DFT results

compound, symmetry, case, method, result
GaAl₃P₃Sb, Pmm2, -, DFT-LDA, calculated band gap 0.73 eV
AuIn₂, Fm3̄m, +0.8% uniaxial strain along [111], AM05, "average DOS within approximately ±0.2 eV of the Fermi level 0.345 states/eV per atom; average Fermi velocity 11.82 10⁵ m/s; strain energy per atom 0.233 meV per atom; uniaxial stress (+ tensile, − compressive) 0.509 GPa"
Ca₃Sc₄O₉, R3̄, -, GW (G0W0 from HSE06), calculated band gap 5.78 eV
CuGa₃As₂Se₂, P4̄m2, -, r2SCAN0, calculated minimum vertical band gap 1.954 eV